First-principles data

WMoS2Se2 [Cm], sheet, 1 layer by PET-OMAD-S+D3(BJ) (machine-learned potential) → E_form -0.69 eV per atom